Computed values

* trigonal Co1 Ni2 (No. 164), (0001) surface plane, film thickness 6.0 Å: PBEsol+SOC workfunction 4.95 eV
* trigonal Mg1 S3 Zn2 (No. 157), neutral sulfur-on-zinc antisite (site 2 of 2), simulation box of 36 atoms: r2SCAN mean radial displacement of the defect's first coordination shell (positive outward) 0.114 Å, displacement d_max of the most displaced host atom 0.280 Å
* Ge1 Ir1 Y2, (010) slab, ≈8-Å-thick layer with the outermost Ir substituted by Ni, indices in the ordered crystal's lattice basis: r2SCAN workfunction 3.45 eV
* La2Pt4CuSi3 (C222), Ge substituting for Si (5-fold site), 1 in 9: r2SCAN substitution energy 0.40 eV